formula, space group, case, theory, remark, result
trigonal BaIrPtO6 (barium iridium platinum oxide), P312, -, GGA-PBEsol, -, density of electronic states g(E) within roughly 0.2 eV on either side of the Fermi level 0.713 states/eV per atom; spin polarisation near the Fermi level 9.51 %; largest atomic spin magnetic moment 0.668 Bohr magnetons
TaNi2B4, Immm, at 1.5 GPa, HSE03, -, density of electronic states g(E) within roughly 0.2 eV on either side of the Fermi level 0.279 states/eV per atom
rhombohedral Sc4Ag2MgAl intermetallic, R-3m, +1.5% uniaxial strain along [11-20], GGA-PBEsol, -, density of electronic states g(E) within roughly 0.2 eV on either side of the Fermi level 1.068 states/eV per atom; E(ε) − E(0) 1.187 meV atom⁻¹; uniaxial stress (tension positive) 1.288 GPa
cubic YRuZn4 intermetallic, F-43m, -, WC, -, density of electronic states g(E) within roughly 0.2 eV on either side of the Fermi level 0.622 states/eV per atom
Ca2PdGa3Al4, P-4m2, -, HSE06, -, density of electronic states g(E) within roughly 0.2 eV on either side of the Fermi level 0.269 states/eV per atom; isotropic shear modulus μ (Hill approximation) 29.88 GPa; Young's modulus (Voigt–Reuss–Hill average) 78.32 GPa; elastic stiffness constant C11 97.88 GPa; elastic stiffness constant C12 49.67 GPa; elastic stiffness constant C13 49.46 GPa
cubic Y6Ga2N (yttrium gallium nitride), Fm-3m, -, mTASK, -, density of electronic states g(E) within roughly 0.2 eV on either side of the Fermi level 0.737 states/eV per atom
Ti5VRhNi, Pmm2, -, r²SCAN, -, density of electronic states g(E) within roughly 0.2 eV on either side of the Fermi level 1.115 states/eV per atom
cubic VPt intermetallic, Pm-3m, -, PBEsol+SOC, -, density of electronic states g(E) within roughly 0.2 eV on either side of the Fermi level 1.697 states/eV per atom; largest atomic spin magnetic moment 1.554 Bohr magnetons; maximum absolute local orbital moment 0.078 Bohr magnetons
TiNbMo6, P4/mmm, +4.5% shear strain between [110] and [001], WC, -, density of electronic states g(E) within roughly 0.2 eV on either side of the Fermi level 0.613 states/eV per atom
rhombohedral TaV2CrN4 (tantalum vanadium chromium nitride), R3m, on the lattice of TaNb2CrN4, GGA-PBEsol, doubtful, density of electronic states g(E) within roughly 0.2 eV on either side of the Fermi level 0.536 states/eV per atom; spin polarisation near the Fermi level -33.95 %; largest atomic spin magnetic moment 1.998 Bohr magnetons
tetragonal CrCo2PdN (chromium cobalt palladium nitride), P4/mmm, -, r²SCAN, -, density of electronic states g(E) within roughly 0.2 eV on either side of the Fermi level 0.748 states/eV per atom; spin polarisation near the Fermi level -15.32 %; largest atomic spin magnetic moment 2.761 Bohr magnetons
Sc6PtTe2, P-62m, -, LDA, -, density of electronic states g(E) within roughly 0.2 eV on either side of the Fermi level 1.294 states/eV per atom
Hf3TaP4, P3m1, on the lattice of Hf3ZrP4, LDA, -, density of electronic states g(E) within roughly 0.2 eV on either side of the Fermi level 0.354 states/eV per atom
orthorhombic Ag5Au2SnSb (silver gold tin antimonide), Imm2, -, r²SCAN, doubtful: it relaxed to a cell whose proportions differ from the given one's by over 8%, density of electronic states g(E) within roughly 0.2 eV on either side of the Fermi level 0.332 states/eV per atom
tetragonal Mg4FeSTe4, I-4, -, r²SCAN, -, density of electronic states g(E) within roughly 0.2 eV on either side of the Fermi level 0.524 states/eV per atom; spin polarisation near the Fermi level -100 %; largest atomic spin magnetic moment 3.418 Bohr magnetons
cubic Ti3Ge (titanium germanide), Pm-3n, -, GGA-PBEsol, -, density of electronic states g(E) within roughly 0.2 eV on either side of the Fermi level 1.496 states/eV per atom
LaFe2Zn2C, P4/mmm, on the lattice of LaRu2Zn2C, mBEEF, -, density of electronic states g(E) within roughly 0.2 eV on either side of the Fermi level 0.653 states/eV per atom; spin polarisation near the Fermi level -26.01 %; largest atomic spin magnetic moment 2.589 Bohr magnetons
orthorhombic ordered ZrS1.5Se0.5, Fmm2, at 12 GPa, HSEsol, -, density of electronic states g(E) within roughly 0.2 eV on either side of the Fermi level 0.322 states/eV per atom
orthorhombic Y2Cu2Ge (yttrium copper germanide), Cmmm, -, r²SCAN, -, density of electronic states g(E) within roughly 0.2 eV on either side of the Fermi level 0.613 states/eV per atom
tetragonal ordered In0.5Ga0.5Bi, P-4m2, -, GGA-PBEsol, -, density of electronic states g(E) within roughly 0.2 eV on either side of the Fermi level 0.120 states/eV per atom; isotropic shear modulus μ (Hill approximation) 16.00 GPa; Young's modulus (Voigt–Reuss–Hill average) 42.17 GPa; elastic stiffness constant C11 62.13 GPa; elastic stiffness constant C12 22.27 GPa; elastic stiffness constant C13 31.47 GPa
cubic Cu3AsS4, P-43m, -2.4% biaxial strain in the (001) plane, LDA, -, density of electronic states g(E) within roughly 0.2 eV on either side of the Fermi level 0.300 states/eV per atom
tetragonal ScPd8 intermetallic, I4/mmm, -, SCAN, -, density of electronic states g(E) within roughly 0.2 eV on either side of the Fermi level 1.029 states/eV per atom
mitrofanovite Pt3Te4, R-3m, -, SOGGA, -, density of electronic states g(E) within roughly 0.2 eV on either side of the Fermi level 0.315 states/eV per atom
hexagonal Ag2B (silver boride), P6_3/mmc, -, LDA+SOC, -, density of electronic states g(E) within roughly 0.2 eV on either side of the Fermi level 0.360 states/eV per atom
Zr4Pd5In, P4/mmm, -, GGA-PBEsol, -, density of electronic states g(E) within roughly 0.2 eV on either side of the Fermi level 0.943 states/eV per atom
tetragonal Mg4GaSn5 intermetallic, P4/mmm, +3% uniaxial strain along [110], r²SCAN, -, density of electronic states g(E) within roughly 0.2 eV on either side of the Fermi level 0.413 states/eV per atom; E(ε) − E(0) 1.622 meV atom⁻¹; uniaxial stress (tension positive) 0.539 GPa
V4Ru3Co, P4/mmm, -, optPBE-vdW, -, density of electronic states g(E) within roughly 0.2 eV on either side of the Fermi level 1.324 states/eV per atom; spin polarisation near the Fermi level -13.03 %; largest atomic spin magnetic moment 0.888 Bohr magnetons
cubic LiFe3C (lithium iron carbide), Pm-3m, -, r²SCAN, -, density of electronic states g(E) within roughly 0.2 eV on either side of the Fermi level 0.784 states/eV per atom; spin polarisation near the Fermi level -65.43 %; largest atomic spin magnetic moment 2.748 Bohr magnetons
hexagonal Zr2Sn intermetallic, P6_3/mmc, -, GGA-PBEsol, -, density of electronic states g(E) within roughly 0.2 eV on either side of the Fermi level 0.454 states/eV per atom; isotropic shear modulus μ (Hill approximation) 58.96 GPa; Young's modulus (Voigt–Reuss–Hill average) 151.4 GPa; elastic stiffness constant C11 207.1 GPa; elastic stiffness constant C12 96.46 GPa; elastic stiffness constant C13 50.27 GPa
tetragonal NbCo3Ge2 (niobium cobalt germanide), P4/mmm, -, WC, -, density of electronic states g(E) within roughly 0.2 eV on either side of the Fermi level 0.701 states/eV per atom; spin polarisation near the Fermi level 9.00 %; largest atomic spin magnetic moment 0.459 Bohr magnetons
Ru4RhNi, P3m1, -, v2-sregTM, -, density of electronic states g(E) within roughly 0.2 eV on either side of the Fermi level 1.024 states/eV per atom
monoclinic MnFe6 intermetallic, C2/m, +3% uniaxial strain along [010], r²SCAN, not the ground state; doubtful: it relaxed to a cell whose proportions differ from the given one's by over 8%, density of electronic states g(E) within roughly 0.2 eV on either side of the Fermi level 0.826 states/eV per atom; spin polarisation near the Fermi level -66.02 %; largest atomic spin magnetic moment 3.530 Bohr magnetons; E(ε) − E(0) 6.201 meV atom⁻¹; uniaxial stress (tension positive) 4.402 GPa